non-crystalline In2O3, O atom (bonded to 3 In at 2.00 to 2.11 Å), non-defective cell, melt-quench realization 7
functional: LAK on r2SCAN geometries
remark: such values missed their lab check; a learned potential made the glass
¹⁷O QCC (C_Q): 4.77 MHz

C diffusion along the Σ9 (114)[1-10] STGB in bcc Mo
functional: r2SCAN meta-GGA
remark: this method missed its lab check
energy of substitutional C relative to the lowest-energy C configuration there: 2.40 eV
energy of the C interstitial relative to the lowest-energy C configuration there: 0.00 eV

alpha-alumina, Co_i, charge 0, spin 1/2, about C1 symmetry, nucleus: Co with 4 O at 1.91 to 2.24 Å and 1 Al at 2.07 Å, part of the defect and with the most spin
functional: HSE06 hybrid DFT
remark: not checked against measurements; this charge is never the stable one
CQ(⁵⁹Co): -117 MHz
EFG asymmetry parameter η: 0.37

amorphous indium gallium oxide with an atomic In:Ga ratio of 2:1, O atom (of a hydroxyl; neighbours In at 2.12 Å (which has 6 O), Ga at 2.17 Å (6 O), In at 2.52 Å (4 O); H at 0.972 Å; 0.97 Å from the defect) at interstitial H (charge -1; as a hydroxyl; nearest metals In at 2.5 Å, Ga at 2.7 Å, In at 2.8 Å, In at 2.8 Å and Ga at 2.9 Å)
functional: LAK on r2SCAN geometries
remark: such values missed their lab check; a learned potential made the glass; it may ionize in a larger cell; metals trap two of the electrons, and in HSE06 such forms are almost never as stable as charge +1; includes a lasting rearrangement of the glass
¹⁷O QCC (C_Q): -6.66 MHz
EFG asymmetry parameter η: 0.13

amorphous InGaZnO_x (In/Ga/Zn molar ratio 2/1/2), In atom (bonded to 6 O; 2.61 Å from the defect) at interstitial H (charge -1; as a hydroxyl; nearest metals Zn at 2.6 Å, In at 2.6 Å, In at 2.9 Å, In at 2.9 Å and In at 3.0 Å)
functional: LAK on r2SCAN geometries
remark: such values missed their lab check, which had only other elements; a learned potential made the glass; it may ionize in a larger cell; metals trap two of the electrons, and in HSE06 such forms are almost never as stable as charge +1
¹¹⁵In nuclear quadrupole coupling constant (C_Q): -90 MHz

w-aluminum nitride, W_Al, charge +1, spin 1, about C3v symmetry, nucleus: Al with 4 N at 1.89 to 1.91 Å, 3.26 Å from the atom with the most spin, mean of 3 alike
functional: DD-PBE0 on HSE06 geometries
site spin magnetisation (Voronoi-cell integration): 0.012 electrons

one-electron aqueous reduction converting [WO2Cl(OH)2(H2O)]⁻ into [WOCl(OH)4]²⁻
functional: PBE0-D3(BJ)/SMD//B3LYP-D4 with 12 explicit outer waters
remark: the method's mean absolute error on like measurements is 0.19 V
standard redox potential (vs. SHE): -0.92 V

diamond cubic Si (Fd-3m), Pt on Si's site next to Se on Si's site, net spin 1 μB at charge +1 and 2 μB at charge 0
functional: r2SCAN meta-GGA
remark: the spin is unsure; such values missed their lab check
E_rel (q = +1, from the q = 0 geometry): 0.09 eV
dimensionless Huang–Rhys coupling constant S for the defect relaxing in charge state +1 from its charge 0 geometry: 4.2
effective mode energy in charge state +1, one-dimensional +1/0 configuration coordinate: 21 meV
E_rel (q = 0, from the q = +1 geometry): 0.10 eV
dimensionless Huang–Rhys coupling constant S for the defect relaxing in charge state 0 from its charge +1 geometry: 4.9
effective mode energy in charge state 0, one-dimensional +1/0 configuration coordinate: 20 meV